{"compound": "gas-phase dissociation NbCl4(NHMe)⁻ → NbCl4⁻ + NHMe", "method": "ωB97M-V//ωB97X-D3(BJ)", "remark": "not checked against measurements", "fragmentation energy at 0 K [eV]": 2.81}
{"compound": "HfCl₄ on clean monoclinic HfO₂(001)", "system": "molecularly adsorbed at 0.95 per nm²", "method": "RPBE-D3//r2SCAN+rVV10", "remark": "not checked against measurements; partly dissociated, with a bond stretched by over 18%; the surface is metastable, as it has a lower form; a bond of the surface opens", "energy of adsorption, negative when adsorption is favorable [eV]": -3.02}
{"compound": "aqueous cleavage of the In-O bond of In(OH)2(H2O)-OZn(OH)(H2O)2 (a cluster model of an oxide of In, Ga, Zn or Sn, such as IGZO or ITO) by water", "system": "hydrolysis pathway, in pure water, 3 extra water molecules treated explicitly", "method": "ωB97M-V/SMD//B3LYP-D4", "remark": "this method missed its lab check; the metal has fewer neighbors than in many solids, so may react far more easily than its film; the metal may hold too few waters; ωB97M-V's barriers on metals are below measured ones; forms with a further bridge, which can be much lower, were left out", "ΔG‡ component at 25 °C from the electronic energy in vacuum [kJ/mol]": 102.3, "implicit solvation contribution to the free energy barrier at 25 °C [kJ/mol]": -57.2, "ΔZPE‡ at 25 °C [kJ/mol]": -3.4, "thermal enthalpy correction to ΔG‡ (excluding ZPE) at 25 °C [kJ/mol]": -0.5, "entropy correction (-TΔS) to the Gibbs activation energy at 25 °C [kJ/mol]": 0.2}
{"compound": "alpha-quartz SiO2", "space_group": "P3221", "system": "C on Si's site next to Ge on Si's site, charge -1, spin 1/2, about C1 symmetry, nucleus: O with 1 Si at 1.60 Å and 1 Ge at 1.81 Å, 1.81 Å from the atom with the most spin", "method": "HSE", "remark": "this charge is never the stable one", "integrated p spin density inside the atomic PAW sphere [electrons]": 0.026}
{"compound": "amorphous InGaZnO4 with 6.9 OH per nm²", "system": "reaction O-H* + Ru(EtCp)2 → O-Ru(EtCp)* + EtCpH (Ru(EtCp)2 = bis(ethylcyclopentadienyl)ruthenium) at a full inhibitor layer of butanethiol (bound by BuSH + OH* → C4H9S* + H2O; 5.2 per nm²), 1.16 nm² cell, gas at 10 Pa", "method": "transition-state theory on r2SCAN+rVV10", "remark": "not checked against measurements; from a constrained structure, not a true saddle; one patch of a glass that a learned potential made; the final products' energy is unknown; the slab has a lower form; with estimated vibrations", "log10 of the net turnover frequency in s⁻¹ at 150 °C, neglecting competing reactions": -67.3, "log10 of the net turnover frequency in s⁻¹ at 250 °C, neglecting competing reactions": -54.8, "log10 of the net turnover frequency in s⁻¹ at 350 °C, neglecting competing reactions": -46.2}
{"compound": "gas-phase ion-pair formation e⁻ + AlMe2(NMe3) → AlMe2⁻ + NMe3⁺ + e⁻", "method": "PBE0-D3(BJ)//ωB97X-D3(BJ)", "remark": "not checked against measurements", "minimum energy thermochemically required for the reaction at 0 K [eV]": 7.78}
{"compound": "CH₃CC adsorbed on θ-CuAl₂(001) with Al termination", "method": "rev-vdW-DF2", "remark": "this method missed its lab check; the surface itself rearranges", "formation energy with CH₄(g) and H₂(g) as reference states [eV]": 3.64}
{"compound": "gas-phase reaction BiH2(vinyl) → BiH3 + C2H2", "method": "ωB97M-V//PBE0-D3(BJ)", "remark": "not checked against measurements", "enthalpy of reaction at 298 K [kJ/mol]": 143.5, "ΔrG (298 K, 1 bar) [kJ/mol]": 106, "ΔrG (500 K, 1 bar) [kJ/mol]": 80, "ΔrG (700 K, 1 bar) [kJ/mol]": 53}
{"compound": "gaseous Cu(acac)(PF3)", "system": "name: (acetylacetonato)(trifluorophosphine)copper", "method": "ωB97M-V//ωB97X-D3(BJ)", "contribution of carbon 2p atomic orbitals to the molecular orbital that loses an electron on vertical ionization [%]": 58, "contribution of oxygen 2p atomic orbitals to the molecular orbital that loses an electron on vertical ionization [%]": 35, "hole-orbital weight outside the occupied free-atom shells (vertical ionization) [%]": 4, "hole-orbital RMS radius (vertical ionisation) [angstrom]": 1.7}
{"compound": "gaseous AgMe", "system": "name: methylsilver", "method": "ωB97M-V//ωB97X-D3(BJ)", "remark": "not checked against measurements", "vertical IP [eV]": 8.40, "ionization energy (adiabatic) [eV]": 8.11, "EA_v [eV]": 0.35, "AEA [eV]": 0.44, "E(neutral) − E(anion) at the anion's equilibrium geometry [eV]": 0.43}
{"compound": "gaseous TaI3", "system": "name: tantalum triiodide", "method": "ωB97M-V without VV10//ωB97X-D3(BJ)", "remark": "a ground state's spin is unsure", "dipole moment μ [D]": 1.03}
{"compound": "B-doped Si₃Ge (P-4m2, 6.25% of Ge sites substituted, 7.5×10²⁰ cm⁻³)", "system": "ordered alloy, periodic dopants in charge state q = 0, undoped lattice parameters from r2SCAN, w/o SOC", "method": "HSE06 on r2SCAN geometries", "remark": "not checked against measurements", "dopant scattering strength for holes 0.32 eV from the band edge at scattering vector 0.57 Å⁻¹, as rms matrix element times cell volume [eV Å³]": 39}